DFT results

the second transition state in the aqueous cleavage of the Si-Sb bond of SiH2(OH)-SbH2 (a cluster model of antimony-doped silicon) by F⁻, 3 further explicit waters, etchant at 1 mol/L, associative path; at this point: Si-Sb breaks
functional: B3LYP-D4/C-PCM
interatomic distance r(Si-Sb) for the bond to the departing group: 3.273 Å
imaginary frequency magnitude: 50 cm-1

corundum (Al2O3), Au_Al, q = -2, Au relaxed off-site, no electron–phonon scattering, defect density 1e20 cm⁻³
functional: HSE06 (partly with r2SCAN force constants) + T-matrix and Boltzmann transport
remark: the same calculation in r2SCAN missed its lab check on dopants that give free carriers
mean phonon-defect scattering rate at 2 THz (mass perturbation only): 5.5 ns⁻¹
mean phonon-defect scattering rate at 3 THz (mass perturbation only): 110 ns⁻¹
mean phonon-defect scattering rate at 4 THz (mass perturbation only): 530 ns⁻¹
mean phonon-defect scattering rate at 6 THz (mass perturbation only): 78 ns⁻¹
mean phonon-defect scattering rate at 8 THz (mass perturbation only): 68 ns⁻¹
mean phonon-defect scattering rate at 12 THz (mass perturbation only): 42 ns⁻¹

reaction Ta(CH3O)N* → TaN* + CH3O* on N-terminated ε-TaN(10-11)
functional: harmonic transition-state theory on rev-vdW-DF2
remark: this method missed its lab check on barriers
log10(kf/s⁻¹) at 200 °C: -1.9
log10(kf/s⁻¹) at 300 °C: 0.5
log10(kf/s⁻¹) at 400 °C: 2.2
log₁₀(k_−1/s⁻¹), reverse step, per site with θ = 1 for each reacting adsorbate, T = 300 °C: 2.9

amorphous In-Zn-O with In:Zn = 1:3, Zn atom (bonded to 4 O; 3.56 Å from the defect) at interstitial H (charge -1; as H on metal; nearest metals Zn at 1.6 Å, Zn at 1.8 Å, Zn at 1.8 Å, Zn at 2.5 Å and Zn at 3.3 Å)
functional: HSE06 on r2SCAN geometries
remark: such values missed their lab check; a learned potential made the glass; usually not the lowest form at this charge
zinc-67 quadrupolar coupling C_Q: -14.8 MHz

clean (110) surface of RuAl, C atom (in C4H10AlO; bonded to H, O and 2 C) of reacted AlMe2(OiPr) (split into C4H10AlO (on Al and Ru) and CH3 (on Ru)), θ = 1.00 nm⁻²
functional: RPBE ΔSCF on r2SCAN+rVV10 geometries
remark: not checked against measurements; other products may be lower
core-level C 1s binding-energy shift (relative to C bonded to H, O and 2 C in gaseous AlMe2(OiPr), after adding the adsorbate-free surface's work function): -0.63 eV

SiO2 on pseudomorphic Si0.75Ge0.25(001) with the in-plane lattice constant of Si, Si dangling bond (backed by two Si and one Ge, a centre of the Pb family) near the interface, 0.9 Å into the Si0.75Ge0.25 from interface 1, total charge 0, reaction: Si-Cl + H2O → Si-OH + HCl
functional: HSE06
remark: one path at one site in one model; not checked against measurements
forward activation energy: 0.66 eV
reverse activation energy: 0.19 eV
reaction energy: 0.47 eV

cyclo[C(CH3)CH2CH2CH2CH]* on Ir(211)
functional: rev-vdW-DF2
remark: this method missed its lab check
adsorption energy ΔE_ads (exothermic negative): -2.24 eV
E_f (vs. CH4(g), H2(g)): 3.01 eV

the gas-phase reaction In(SiH3)3 → In(SiH3)2 + SiH3
functional: ωB97M-V//PBE0-D3(BJ)
remark: not checked against measurements
ΔH_diss(298 K) of the bond: 257.9 kJ mol⁻¹
G(products) − G(reactants) at 298 K and 1 bar: 210 kJ mol⁻¹
G(products) − G(reactants) at 500 K and 1 bar: 176 kJ mol⁻¹
G(products) − G(reactants) at 700 K and 1 bar: 142 kJ mol⁻¹

TiSi (Pnma), (111) surface, outer planes as cut: Ti/Ti/Si/Ti at depths of 0.0/0.3/0.5/0.7 Å, axes: 6.5 × 3.6 × 5.0 Å
functional: optB88-vdW//rev-vdW-DF2
remark: not checked against measurements
workfunction: 3.65 eV

GaN, v_N-Sn_Ga associate, spin-polarized, total moment 0 μB at charge state +2 and 1 μB at charge state +1
functional: r2SCAN
mass-weighted displacement ΔQ between charge states +2 and +1: 2.96 amu^½ Å
max. atomic displacement, +2/+1: 0.19 Å

second transition state in the aqueous oxidation of the Si-Si bond of Si(SiH3)2(OH)-SiH3 (a cluster model of silicon) by H2O2, 2 further explicit waters, etchant at 1 mol/L, multistep oxidation; at this point: Si-O forms, Si-Si breaks, O-O breaks and H transfer
functional: ωB97M-V/SMD//B3LYP-D4
Wiberg bond order (WBO) of the silicon–silicon bond to the leaving group: 0.77
intrinsic atomic orbital (IAO) charge on the Si center: 0.79 e
net atomic charge of the leaving Si from IAO population analysis: 0.33 e

loss of one ligand from Al(N(CH3)2)3* to form Al(N(CH3)2)2* and N(CH3)2* on aluminum/cobalt-terminated CoAl(110)
functional: optB88-vdW//rev-vdW-DF2
remark: this method puts whole depositions too far uphill
reaction energy with each species adsorbed separately: 0.05 eV

RuCp2 adsorbed on Si(100)-(2×1), with one NH2 and one H on each dimer, and every NH2 on the same side of the row, adsorbed as the whole molecule, 0.85 per square nanometre
functional: r2SCAN+rVV10
shortest adsorbate-surface Ru(ads)···H(surf) contact (non-bonded): 2.74 Å
largest change in d(Ru–C) from the free to the adsorbed molecule: 0.019 Å

self-diffusion along the Σ9 (221)[1-10] symmetric tilt GB in fcc Cu
functional: PBEsol
remark: the same calculation in r2SCAN missed its lab check
V_Cu migration barrier along [1-10]: 0.26 eV
V_Cu migration barrier along [11-4]: 0.26 eV
Cu self-interstitial migration energy along [1-10]: 0.21 eV
Cu self-interstitial migration energy along [11-4]: 0.38 eV

amorphous Si3N4 with 4.3 NH2 and 4.3 NH per 100 Å² of surface, reaction [C5HF6O2]* + RuO4 → [C5HF6O2]O2RuO2* at a full inhibitor layer of hexafluoroacetylacetone (enol) (bound by Hhfac + NH2* → C5HO2F6* + NH3; 1.7 per nm²), less one molecule per cell,, A = 1.16 nm², P = 10 Pa
functional: transition-state theory on HSE06-D3(BJ)//r2SCAN+rVV10
remark: not checked against measurements; its edge-sharing tetrahedra may be unusually reactive; one patch of a glass that a learned potential made; the slab has a lower form; with estimated vibrations
Ea(from adsorbed state, 250 °C) in the Arrhenius rate law: 0.66 eV
log10(k/s⁻¹) from the adsorbed state at 250 °C: 5.6
log10 of the backward rate constant (s⁻¹) at 250 °C: -7.4
log10(forward TOF / s⁻¹) at 250 °C, without the back reaction: -0.4

clean Mo(110), Mo(CO)6 adsorbed on a full inhibitor layer of butyl(dimethylamino)dimethylsilane (bound by SiMe2(nBu)(NMe2) → SiC8H20N* + ½ H2; 2.0 per nm²), A = 1.54 nm², P = 10 Pa
functional: transition-state theory on rev-vdW-DF2//r2SCAN+rVV10
remark: not checked against measurements; with estimated vibrations
log₁₀ of the equilibrium fractional surface coverage of the undissociated molecule at 250 °C, reactions excluded: -9.4